{"compound": "LaScC2", "space_group": "P21/c, no. 14", "method": "r2SCAN+rVV10", "formation energy from the elements [eV per atom]": -0.35}
{"compound": "Cu8Cd2Fe4Sc2Sb2O21", "space_group": "P1, no. 1", "method": "r2SCAN+U", "formation energy from the elements [eV per atom]": -1.57}
{"compound": "Li2Fe2Os2O9", "space_group": "P-3c1, no. 165", "method": "DFT-r2SCAN", "formation energy from the elements [eV per atom]": -1.44}
{"compound": "NaSrI3", "space_group": "R-3", "method": "DFT-r2SCAN", "formation energy from the elements [eV per atom]": -1.75}
{"compound": "Ba3RhAs3", "space_group": "P-1", "system": "no spin", "method": "DFT-r2SCAN", "formation energy from the elements [eV per atom]": -1.04}
{"compound": "NbSeO4", "space_group": "P21/c", "method": "r2SCAN+rVV10", "formation energy from the elements [eV per atom]": -1.85}
{"compound": "ZrTiVO6", "space_group": "Pca21, no. 29", "method": "DFT-r2SCAN", "formation energy from the elements [eV per atom]": -3.22}
{"compound": "rock-salt ZnO", "method": "DFT-r2SCAN", "formation energy from the elements [eV per atom]": -1.53, "lab value": "ZnO (zincite, P63mc): formation enthalpy -348.3 kJ/mol (298 K)"}
{"compound": "MgCN2", "space_group": "Pnma, no. 62", "method": "r2SCAN+rVV10", "formation energy from the elements [eV per atom]": -0.77, "lab value": "MgCN2 (R-3m): formation enthalpy -61 kcal/mol, or -0.661 eV/atom (298 K)"}
{"compound": "MgAu2GeS4", "space_group": "P-42c, no. 112", "method": "DFT-r2SCAN", "formation energy from the elements [eV per atom]": -0.55}
{"compound": "Sc2N", "space_group": "R-3m, no. 166", "method": "DFT-r2SCAN", "formation energy from the elements [eV per atom]": -1.42}
{"compound": "Fe2CuGe", "space_group": "P4/mmm, no. 123", "method": "DFT-r2SCAN", "formation energy from the elements [eV per atom]": -0.02}
{"compound": "Y2Sc2ZrP3", "space_group": "P21/m, no. 11", "method": "r2SCAN+rVV10", "formation energy from the elements [eV per atom]": -1.31}
{"compound": "HfTi2O6", "space_group": "Pbcn", "method": "DFT-r2SCAN", "formation energy from the elements [eV per atom]": -3.48}
{"compound": "BiGaZrO5", "space_group": "C2", "method": "r2SCAN+rVV10", "formation energy from the elements [eV per atom]": -2.49}
{"compound": "Ni2GeS4", "space_group": "Fd-3m, no. 227", "method": "r2SCAN+rVV10", "formation energy from the elements [eV per atom]": -0.46}
{"compound": "Ca7La2SmLuO9", "space_group": "Cmmm, no. 65", "method": "r2SCAN0", "formation energy from the elements [eV per atom]": -2.83}
{"compound": "DyV8O12", "space_group": "Imm2", "method": "r2SCAN+U", "formation energy from the elements [eV per atom]": -2.57}
{"compound": "WRh3As5", "space_group": "P-4c2, no. 116", "method": "r2SCAN+rVV10", "formation energy from the elements [eV per atom]": -0.24}
{"compound": "HfV2O5", "space_group": "R-3m, no. 166", "method": "r2SCAN+U", "formation energy from the elements [eV per atom]": -2.79}
{"compound": "Y3B2", "space_group": "Pmmm, no. 47", "method": "DFT-r2SCAN", "formation energy from the elements [eV per atom]": -0.33}
{"compound": "Cu4FeTiO6", "space_group": "P1, no. 1", "method": "r2SCAN+U", "formation energy from the elements [eV per atom]": -1.51}
{"compound": "YCo3Ti2N4", "space_group": "Amm2, no. 38", "method": "DFT-r2SCAN", "formation energy from the elements [eV per atom]": -1.08}
{"compound": "Nb2SiO7", "space_group": "P21, no. 4", "method": "r2SCAN+rVV10", "formation energy from the elements [eV per atom]": -2.90}